Simulation summary

r²SCAN predicts that Mg₄Bi₂AsPO₁₂ in Amm2, no. 38 has a mean electronic relative permittivity of 3.375 and a long-wavelength refractive index (mean over directions) of 1.837. SevenNet-l3i5 (machine-learned potential) predicts that NbCoGe in P6₃mc, no. 186 has an elastic constant C44 of 72.09 GPa, a Poisson's ratio (Hill average) of 0.340, a longitudinal speed of sound in a polycrystal of 5.582 km/s, a transverse speed of sound in a polycrystal of 2.747 km/s and an elastic Debye temperature of 375.8 K.